Simulation summary

Calculations on hexagonal YAlO$_3$ (space group P6$_3$/mmc, hexagonal) with DFT (PBE) yield a hole effective mass (harmonic mean over directions) of 1.194 m0.